third transition state in the aqueous cleavage of the Si-O bond of SiF3-OGe(OH)3 (a cluster model of SiGe's oxide) by HF, 3 further explicit waters, etchant at 1 mol/L, associative path; at this point: H transfer by B3LYP-D4/C-PCM -> r(Si–O_leaving) 1.832 angstrom, magnitude of the unstable-mode frequency 489 1/cm
the first transition state in the aqueous cleavage of the Si-O bond of Si(OSiH3)2F-OSiH3 (a cluster model of SiO2) by HF with HCl, 3 further explicit waters, etchant at 1 mol/L, its parts already together, associative path; at this point: Si-F forms and H transfer by B3LYP-D4/C-PCM -> r(Si–O_leaving) 1.620 angstrom, magnitude of the unstable-mode frequency 184 1/cm, incipient Si–F bond length 2.148 angstrom, angle θ between the incipient bond and the bond to the leaving group (LG) 82 degrees
the second intermediate in the aqueous cleavage of the Si-O bond of Si(OSiH3)2F-OSiH3 (a cluster model of SiO2) by HF2⁻, 3 further explicit waters, etchant at 1 mol/L, associative path; at this point: adduct by B3LYP-D4/C-PCM -> r(Si–O_leaving) 1.925 angstrom
the third transition state in the aqueous cleavage of the Si-O bond of SiF3-OSO2OH (a cluster model of SiO2 in sulfuric acid) by H3PO4, 3 further explicit waters, etchant at 1 mol/L, associative path; at this point: Si-O breaks and H transfer by B3LYP-D4/C-PCM -> r(Si–O_leaving) 1.935 angstrom, magnitude of the unstable-mode frequency 418 1/cm
first transition state in the aqueous cleavage of the Si-O bond of Si(OH)-O at a bridgehead of the cage Si(OSiH2O)3SiH (a cluster model of SiO2) by OH⁻, 3 further explicit waters, etchant at 1 mol/L, associative path; at this point: Si-O forms and 2 H transfers by B3LYP-D4/C-PCM -> r(Si–O_leaving) 1.701 angstrom, magnitude of the unstable-mode frequency 379 1/cm, incipient Si–O bond length 2.212 angstrom, angle θ between the incipient bond and the bond to the leaving group (LG) 179 degrees
first TS of the aqueous Si(OSiH3)(OH)2-OH + H3PO4 reaction (Si-O bond breaking, cluster model of SiO2), 3 further explicit waters, etchant at 1 mol/L, associative path; at this point: Si-O forms and H transfer by B3LYP-D4/C-PCM -> r(Si–O_leaving) 1.712 angstrom, magnitude of the unstable-mode frequency 799 1/cm, incipient Si–O bond length 1.896 angstrom, angle θ between the incipient bond and the bond to the leaving group (LG) 86 degrees
third intermediate in the aqueous cleavage of the Si-O bond of Si(OH)F2-OH by acid hydrolysis with H3O⁺, 3 further explicit waters, etchant at 1 mol/L, associative path; at this point: adduct by B3LYP-D4/C-PCM -> r(Si–O_leaving) 1.892 angstrom
first intermediate in the aqueous cleavage of the Si-O bond of Si(OSi(OH)3)F2-OSi(OH)3 (a cluster model of SiO2) by water, 3 further explicit waters, in pure water, associative path; at this point: adduct by B3LYP-D4/C-PCM -> r(Si–O_leaving) 1.632 angstrom
the first transition state in the aqueous cleavage of the Si-O bond of Si(OSiH3)2(SiH3)-OSiH3 (a cluster model of silicon's native oxide) by HF2⁻, 3 further explicit waters, etchant at 1 mol/L, associative path; at this point: Si-F forms by B3LYP-D4/C-PCM -> r(Si–O_leaving) 1.654 angstrom, magnitude of the unstable-mode frequency 77 1/cm, incipient Si–F bond length 2.173 angstrom, angle θ between the incipient bond and the bond to the leaving group (LG) 82 degrees
third transition state in the aqueous cleavage of the Si-O bond of Si(OH)-O at a corner of the cube Si8O12, whose other corners bear H (a cluster model of SiO2) by HF with H3O⁺, 3 further explicit waters, etchant at 1 mol/L, its parts already together, associative path; at this point: Si-O breaks and H transfer by B3LYP-D4/C-PCM -> r(Si–O_leaving) 1.888 angstrom, magnitude of the unstable-mode frequency 589 1/cm
first intermediate in the aqueous cleavage of the Si-O bond of Si(OH)2F-OSi(OH)3 (a cluster model of SiO2) by HF with H3PO4, 3 further explicit waters, etchant at 1 mol/L, its parts already together, associative path; at this point: adduct by B3LYP-D4/C-PCM -> r(Si–O_leaving) 1.659 angstrom
first transition state in the aqueous cleavage of the Si-O bond of Si(C(CH3)3)(OH)2-OSiH3 (a cluster model of a low-k film or a silane's monolayer) by F⁻, 3 further explicit waters, etchant at 1 mol/L, associative path; at this point: Si-F forms by B3LYP-D4/C-PCM -> r(Si–O_leaving) 1.679 angstrom, magnitude of the unstable-mode frequency 158 1/cm, incipient Si–F bond length 2.269 angstrom, angle θ between the incipient bond and the bond to the leaving group (LG) 167 degrees
first transition state in the aqueous cleavage of the Si-O bond of SiF3-OSi(CH3)3 (a cluster model of a silylated oxide or low-k film) by HF with H3O⁺, 3 further explicit waters, etchant at 1 mol/L, its parts already together, associative path; at this point: Si-F forms and H transfer by B3LYP-D4/C-PCM -> r(Si–O_leaving) 1.601 angstrom, magnitude of the unstable-mode frequency 196 1/cm, incipient Si–F bond length 2.250 angstrom, angle θ between the incipient bond and the bond to the leaving group (LG) 84 degrees
the fourth intermediate in the aqueous cleavage of the Si-O bond of SiF3-OGe(OH)3 (a cluster model of SiGe's oxide) by HF, 3 further explicit waters, etchant at 1 mol/L, associative path; at this point: adduct by B3LYP-D4/C-PCM -> r(Si–O_leaving) 2.058 angstrom
first transition state for Si-O bond cleavage by HF with H3O⁺ in the SiO2 cluster model Si(OH)3-OSiH3 in water, 3 further explicit waters, etchant at 1 mol/L, its parts already together, associative path; at this point: Si-F forms and H transfer by B3LYP-D4/C-PCM -> r(Si–O_leaving) 1.666 angstrom, magnitude of the unstable-mode frequency 147 1/cm, incipient Si–F bond length 2.071 angstrom, angle θ between the incipient bond and the bond to the leaving group (LG) 178 degrees
the reactant complex of the gas-phase ligand exchange Al(CH3CH(CH3)O)(CH3)2 + SiH2Cl2 → Al(CH3)2Cl + SiH2ClOCH(CH3)2, singlet by ωB97X-D3(BJ) -> r_Si–O (bond formed during the reaction) 1.71 angstrom, Mayer bond order for the silicon–oxygen bond established in the course of the reaction 0.85